rev-vdW-DF2 gives ordered Sn₀.₅Ge₀.₅O (Cmc2₁, No. 36) a formation enthalpy of -1.26 eV per atom.
DFT (PBEsol) gives Hg2SSe (P3m1) a formation enthalpy of -0.18 eV per atom.